Simulation summary

SnTiBa2O6 (Amm2)
functional: GGA-PBEsol
computed width of the largest electronic gap close to E_F: 2.275 eV
computed energy gap between occupied and unoccupied states: 2.275 eV

PbCoTh (P-62m)
functional: AM05
remark: doubtful: it includes the strain energy of another functional's geometry
formation enthalpy: -0.3 eV per atom

ferroelectric NbLiO3 (R3c), neutral vacancy on the Nb sublattice (V(Nb)), 40-site supercell
functional: GGA-PBEsol
M_tot per cell: 5 μ_B
highest spin moment of any atom: 0.818 μ_B

ordered SnS1.5Se0.5 (P3m1), Ga dopant on a Sn site (Ga(Sn)) (next to 6 S), biaxial ε_∥ = +1% on (0001), doping level 1/8
functional: LDA
ΔE_sub: 0.4 eV

ordered Sn0.125Ge0.625Si0.25 (P3m1), As dopant on a Si site (As(Si)) (site 2 of 2), sublattice concentration 1/8
functional: GGA-PBEsol
unit-cell parameter a: 4.053 angstrom
c-axis length: 13.27 angstrom
mean dopant–neighbour distance over the 4 closest atoms: 2.515 angstrom
ΔV/V (per-atom volumes): 0.678 %

ordered Zn2Sn0.5Si0.5O4 (F-43m), N dopant on an O site (N(O)) (1-fold site), sublattice concentration 1/32
functional: GGA-PBEsol
M_tot per cell: 1 μ_B
highest spin moment of any atom: 0.318 μ_B

In (I-43m), Mg on a lattice site (Mg(In)) (site 1 of 4), sublattice concentration 1/29
functional: LDA
remark: doubtful
density of states N(E) averaged over approximately E_F ± 0.4 eV: 0.445 states/eV per atom

Ag3Zn (C2/m)
functional: LDA
unit-cell parameter a: 9.265 angstrom
unit-cell parameter b: 2.846 angstrom
c-axis length: 4.786 angstrom
mass per unit volume: 10.50 g cm⁻³
average nearest-neighbor distance: 2.712 angstrom
lattice parameter β (conventional cell): 102.9 degrees

Zn2GeP2Cl2 (C2), 2D sheet, 1 ML
functional: revPBE+D3(BJ)
remark: doubtful
ionization potential: 4.8 eV

chalcopyrite AgInS2 (I-42d), (110) surface, 8.2 Å film
functional: PBEsol+D3
electron affinity: 4.5 eV

Ca2HfZrS6 (R3), As substituting for S (site 2 of 2), 1 in 18
functional: MACE-MPA-0 (machine-learned potential)
ΔE_sub: 2.2 eV

SnPdNiAu (P3m1), (11-20) face, 6.0 Å thick film
functional: GGA-PBEsol
remark: doubtful: the cells may differ in a second way, such as a distortion that only some of them made, so their differences needn't come from the stated change
surface formation energy: 1.1 J m-2

YTeCl (P6_3mc), (11-20) face, 4.2 Å thick film
functional: GGA-PBEsol
surface formation energy: 0.4 J m-2

ordered Ge0.5Sn0.5O2 (P2_1/c), (001) face, 10.3 Å thick film
functional: GGA-PBEsol
computed band gap: 1.0 eV

Sn2HfS5Se (P3m1), P dopant on a Se site (P(Se)), sublattice concentration 1/4
functional: r²SCAN
remark: doubtful: the moment doesn't fit the electron count, so bands are partly filled on this k-mesh
computed width of the largest electronic gap close to E_F: 0.610 eV
computed energy gap between occupied and unoccupied states: 0.000 eV

In5AlTe3Se3, 2D sheet
functional: GGA-PBEsol
remark: doubtful
electron affinity: 4.0 eV

khatyrkite (CuAl2), Pt dopant on a Cu site (Pt(Cu)), sublattice concentration 1/8
functional: GGA-PBEsol
density of states N(E) averaged over approximately E_F ± 0.4 eV: 0.357 states/eV per atom

Zr5C3Si2 (C2/m), Al dopant on a Si site (Al(Si)), sublattice concentration 1/6
functional: LDA
unit-cell parameter a: 5.680 angstrom
unit-cell parameter b: 3.280 angstrom
c-axis length: 16.30 angstrom
mean dopant–neighbour distance over the 6 closest atoms: 2.882 angstrom
ΔV/V (per-atom volumes): 0.881 %

AlGa2As3 (I-4m2), (100) face, 10.2 Å thick film
functional: PET-MAD-S 1.6 (machine-learned potential)
surface formation energy: 0.7 J m-2

SnNi3 (P6_3/mmc), (0001) face, 10.6 Å thick film
functional: GGA-PBEsol
remark: doubtful: it includes the strain energy of another functional's geometry
surface formation energy: 1.7 J m-2

C, P on a lattice site (P(C)) in a sheet, sublattice concentration 1/32
functional: PBE+D3(BJ)
remark: doubtful: it includes the strain energy of another functional's geometry
ΔE_sub: 3.0 eV

SrPbTi2O6 (Fm-3m)
functional: SevenNet-0+D3(BJ) (machine-learned potential)
Θ_D (elastic): 547.0 K

Li4Cl3I (R-3m)
functional: GGA-PBE
volume: 20 Å³ per atom

BiSb3Se3Te3 (Pm)
functional: PBE+D3(BJ)
volume: 29 Å³ per atom